First-principles data

crystal  case  functional  remark  result
Cu(111) (clean surface)  bis(hexafluoroacetylacetonato)copper adsorbed on a full inhibitor layer of butanethiol (bound by BuSH → C4H9S* + ½ H2; 6.1 per nm²), less one molecule per cell,, 1.48 nm² of surface per supercell  transition-state theory on rev-vdW-DF2//r²SCAN+rVV10  not checked against measurements; the adsorbed precursor is ionized, so this holds only at about one per cell; with estimated vibrations  Arrhenius E_a for molecular desorption at 250 °C 0.97 eV; log10(k_des/s⁻¹) for molecular desorption at 150 °C 7.2; log10(k_des/s⁻¹) for molecular desorption at 250 °C 9.4; log10(k_des/s⁻¹) for molecular desorption at 350 °C 10.9
amorphous HfO₂ with 6.7 OH/nm²  tris(methylcyclopentadienyl)yttrium adsorbed on a full inhibitor layer of (dimethylamino)trimethylsilane (bound by SiMe3(NMe2) + H* → SiC3H9* + C2H7N; 2.5 per nm²), less one molecule per cell,, 1.19 nm² of surface per supercell  transition-state theory on optB88-vdW//r²SCAN+rVV10  not checked against measurements; one patch of a glass that a learned potential made; with estimated vibrations  Arrhenius E_a for molecular desorption at 250 °C 1.25 eV; log10(k_des/s⁻¹) for molecular desorption at 150 °C 3.4; log10(k_des/s⁻¹) for molecular desorption at 250 °C 6.2; log10(k_des/s⁻¹) for molecular desorption at 350 °C 8.1
Ru(0001) (clean surface)  methanesulfonic acid adsorbed, 1.01 nm² of surface per supercell  transition-state theory on rev-vdW-DF2//r²SCAN+rVV10  this method missed its lab check on desorption; a lower, reacted state exists  Arrhenius E_a for molecular desorption at 250 °C 0.82 eV; log10(k_des/s⁻¹) for molecular desorption at 150 °C 7.4; log10(k_des/s⁻¹) for molecular desorption at 250 °C 9.3; log10(k_des/s⁻¹) for molecular desorption at 350 °C 10.5; log10(k_des/s⁻¹) for molecular desorption at 450 °C 11.4
amorphous Al2O3 with 7.2 OH per nm²  MoO2Cl2 adsorbed on a full inhibitor layer of butylsilane (bound by SiH3(nBu) + H* → SiC4H11* + H2; 2.7 per nm²), 1.11 nm² cell  transition-state theory on r²SCAN+rVV10  not checked against measurements; one patch of a glass that a learned potential made; the slab has a lower form; with estimated vibrations  Arrhenius E_a for molecular desorption at 400 °C 0.76 eV; log10(A_des / s⁻¹) for molecular desorption at 400 °C 18.2; log10(k_des/s⁻¹) for molecular desorption at 250 °C 10.8; log10(k_des/s⁻¹) for molecular desorption at 400 °C 12.5
a-Si₃N₄ surface bearing 4.3 NH₂ groups and 4.3 NH groups per nm²  H2O adsorbed on a full inhibitor layer of butyltrihydroxysilane (bound by Si(nBu)(OH)3 + NH2* → SiC4H11O3* + NH3; 3.4 per nm²), 1.16 nm² of surface per supercell  transition-state theory on HSE06-D3(BJ)//r²SCAN+rVV10  r2SCAN+rVV10 missed its lab check on layers' densities and losses; one patch of a glass that a learned potential made; the slab has a lower form  Arrhenius E_a for molecular desorption at 250 °C 0.38 eV; log10(k_des/s⁻¹) for molecular desorption at 150 °C 12.0; log10(k_des/s⁻¹) for molecular desorption at 250 °C 12.8
amorphous SiO₂ with 4.1 OH/nm²  tris(cyclopentadienyl)lanthanum adsorbed on a full inhibitor layer of (dimethylamino)trimethylsilane (bound by SiMe3(NMe2) + H* → SiC3H9* + C2H7N; 2.8 per nm²), less one molecule per cell,, 1.45 nm² of surface per supercell  transition-state theory on HSE06-D3(BJ)//r²SCAN+rVV10  not checked against measurements; one patch of a glass that a learned potential made; the slab has a lower form; with estimated vibrations  Arrhenius E_a for molecular desorption at 250 °C 0.92 eV; log10(k_des/s⁻¹) for molecular desorption at 150 °C 6.5; log10(k_des/s⁻¹) for molecular desorption at 250 °C 8.7; log10(k_des/s⁻¹) for molecular desorption at 350 °C 10.1
(110) face of molybdenum with a half monolayer of atomic oxygen adsorbed in threefold hollow positions (2×1 periodicity)  MoCl5 adsorbed, 1.12 nm² of surface per supercell  transition-state theory on optB88-vdW//r²SCAN+rVV10  not checked against measurements; includes a rearrangement of the surface; the adsorbed molecule has a nearly broken bond  Arrhenius E_a for molecular desorption at 250 °C 2.66 eV; log10(k_des/s⁻¹) for molecular desorption at 150 °C -13.9; log10(k_des/s⁻¹) for molecular desorption at 250 °C -7.9; log10(k_des/s⁻¹) for molecular desorption at 350 °C -3.8; log10(k_des/s⁻¹) for molecular desorption at 450 °C -0.8
clean TiN(100) surface  MoO2Cl2 adsorbed on a full inhibitor layer of butylamine (bound by BuNH2 → C4H10N* + ½ H2; 5.6 per nm²), less one molecule per cell,, 1.78 nm² of surface per supercell  transition-state theory on rev-vdW-DF2//r²SCAN+rVV10  not checked against measurements; with estimated vibrations  Arrhenius E_a for molecular desorption at 400 °C 4.15 eV; log10(k_des/s⁻¹) for molecular desorption at 250 °C -20.9; log10(k_des/s⁻¹) for molecular desorption at 400 °C -12.0; log10(k_des/s⁻¹) for molecular desorption at 550 °C -6.3
W(110), with half a layer of O in threefold hollows (2×1)  bis(ethylcyclopentadienyl)ruthenium adsorbed, 1.13 nm² cell  transition-state theory on r²SCAN+rVV10  not checked against measurements  Arrhenius E_a for molecular desorption at 250 °C 0.96 eV; log10(A_des / s⁻¹) for molecular desorption at 250 °C 17.2; log10(k_des/s⁻¹) for molecular desorption at 150 °C 5.8; log10(k_des/s⁻¹) for molecular desorption at 250 °C 8.0; log10(k_des/s⁻¹) for molecular desorption at 350 °C 9.4; log10(k_des/s⁻¹) for molecular desorption at 450 °C 10.4